Computed values

formula  space group  case  functional  result
Ga2 Ge2 O7(010)  P21/c, monoclinic  d_slab = 14.6 Å  HSE06 hybrid DFT  average nearest-neighbour interatomic distance 1.766 Å; distance between the top and bottom atomic planes of the slab 13.78 Å; separation of the closest pair of atoms 1.697 Å
Mn5Co6Ge  Immm  neutral Ge-on-Mn antisite (site 2 of 3), 24-atom cell  r2SCAN meta-GGA  mean outward relaxation of the nearest neighbours around the defect -0.009 Å; maximum host-atom displacement Δr_max 0.057 Å
Ge5 Sn1  Pmm2, orthorhombic  neutral Ge-on-Sn antisite defect, in the tin-rich limit, using a cell of 24 atoms  DFT (PBEsol)  defect formation energy -0.15 eV
Cu2 In1  Cmcm, orthorhombic  -  SG4  electronic density of states near the Fermi level (within about 0.4 eV) 0.278 states/eV per atom
ScAuZnAl  F-43m  (110) surface, 6.8 Å film  HSE06 hybrid DFT  vacuum work function 4.06 eV
YScGa2N4  P2/m  neutral Y vacancy, 32-atom cell, from the pure elements  r2SCAN+D3(BJ)  defect formation energy 8.48 eV
Co1 Fe4 Pt3(100)  I4/mmm, tetragonal  d_slab = 7.5 Å  r2SCAN meta-GGA  net spin moment 1.98 Bohr magnetons per atom
Co1 Hf1 Sc1 Zn1  P4mm, tetragonal  Zr dopant on a Hf site, x_Zr = 25%  PBEsol+DMFT  largest long-lived d-shell local moment in the paramagnetic state 0.349 μB; instantaneous d-shell moment (maximum over sites) 1.452 μB